Task: estimate the r2SCAN result for Sc₆Sb₂TeSe₃ in C2/m, #12.
Answer: unscreened free-carrier plasma energy ħω_p 3.09 eV, minimum Drude plasma frequency over polarization directions 2.62 eV, lowest-energy plasmon 17.22 eV, solar-weighted absorptance of an optically thick sample 56 %, fraction of daylight transmitted by a 10-nm-thick film 49 % and hyperbolic window width 0.00 eV

Task: estimate the r2SCAN result for the Ni-Ir-Sn compound NiIrSn₂ in P-3m1, #164.
Answer: unscreened free-carrier plasma energy ħω_p 6.66 eV, minimum Drude plasma frequency over polarization directions 5.14 eV, lowest-energy plasmon 16.26 eV, −ε_1/ε_2 at 633 nm 0.57, solar-weighted absorptance of an optically thick sample 38 % and fraction of daylight transmitted by a 10-nm-thick film 35 %

Task: estimate the r2SCAN result for the Th-Cd compound ThCd₂ in P6/mmm, #191.
Answer: unscreened free-carrier plasma energy ħω_p 5.14 eV, minimum Drude plasma frequency over polarization directions 3.45 eV, lowest-energy plasmon 12.66 eV, −ε_1/ε_2 at 633 nm 0.46, solar-weighted absorptance of an optically thick sample 33 % and fraction of daylight transmitted by a 10-nm-thick film 19 %

Task: estimate the r2SCAN result for the Ca-Sc-Ga compound CaScGa₂ in Amm2, #38.
Answer: unscreened free-carrier plasma energy ħω_p 2.64 eV, minimum Drude plasma frequency over polarization directions 1.20 eV, lowest-energy plasmon 13.19 eV, −ε_1/ε_2 at 633 nm 0.06, solar-weighted absorptance of an optically thick sample 47 % and fraction of daylight transmitted by a 10-nm-thick film 30 %